| crystal | space group | method | volume [Å³ per atom] |
|---|---|---|---|
| orthorhombic CuSc2Sb | Amm2, No. 38 | r²SCAN | 20.8 |